| Crystal | Symmetry | System | Theory | Remark | Result |
|---|---|---|---|---|---|
| Cd₅ZnS₄Te₂ | P3m1, trigonal | - | DFT-PBEsol | - | enthalpy of formation -0.50 eV per atom |
| rock salt YSe | - | at 4.5 GPa | DFT (r2SCAN) | without LO-TO splitting | ω_max(Γ) 226 1/cm |